Calculated properties

the (010) MoWGeSi3 surface (Amm2) (9.1 Å film) was studied in DFT-PBEsol, where its E_surf equals 2.33 J m-2.

the (100) CuNi surface (C2/m) (9.9 Å film) was studied in EAM (force field), where its E_surf equals 1.86 J m-2.

The (110) surface of LiGe (I41/a) (10.5 Å film) was studied in DFT-PBEsol (remark: doubtful: it includes the strain energy of another functional's geometry), where its E_surf equals 0.64 J m-2.

the (010) NiPtGe2 surface (P21/m) (3.6 Å film) was studied in r2SCAN+rVV10 (remark: doubtful: it includes the strain energy of another functional's geometry), where its E_surf equals 1.30 J m-2.

Within MACE-MPA-0+D3(BJ) (machine-learned potential), the (100) rutile-type zirconium(IV) oxide surface (P42/mnm) (12.3 Å film) is found to have an E_surf of 1.34 J m-2. As measured, ZrO2 (monoclinic, P21/c) has a mean surface energy of 1.9 J/m² (surface enthalpy, derived from experimental data).

the (0001) hcp copper surface (16.6 Å film) was studied in PET-OMAD-S (machine-learned potential), where its E_surf equals 1.63 J m-2. Measurements on Cu (Fm-3m) find a mean surface energy of 1.67 J/m² (solid-vapour, used for boundary data at 1065 C).

Within DFT-PBEsol, the (001) surface of NiO (Fm-3m) (6.1 Å film) (remark: doubtful) is found to have an E_surf of 0.68 J m-2.

the (001) Sn2AgLi2 surface (I41/amd) (19.8 Å film) was studied in DFT-PBEsol, where its E_surf equals 1.10 J m-2.

Within DFT-r2SCAN, the (110) NaCl-type sodium hydride surface (10.2 Å film) is found to have an E_surf of 0.53 J m-2.

Within WC, the (001) surface of PdSi (Pmmn) (10.0 Å film) (remark: doubtful: it includes the strain energy of another functional's geometry) is found to have an E_surf of 1.20 J m-2.

Within DFT-PBEsol, the (11-20) surface of NiSe (R3m) (9.8 Å film) is found to have an E_surf of 0.70 J m-2.

Within PET-MAD-S 1.6 (machine-learned potential), the (101) CuTh2 surface (I4/mcm) (11.1 Å film) is found to have an E_surf of 1.30 J m-2.

The (100) surface of TiSiO4 (Cmmm) (6.2 Å film) was studied in rigid-ion Morse (force field), where its E_surf equals 1.76 J m-2.

Within DFT-PBE, the (010) Ni2GeSi surface (P21/m) (5.1 Å film) is found to have an E_surf of 1.53 J m-2.

Within SevenNet-0 (machine-learned potential), the (010) NiPtSi2 surface (Pmc21) (11.5 Å film) is found to have an E_surf of 1.61 J m-2.

Within DFT-PBEsol, the (110) surface of Heusler TiRu2Al (Fm-3m) (8.5 Å film) is found to have an E_surf of 2.59 J m-2.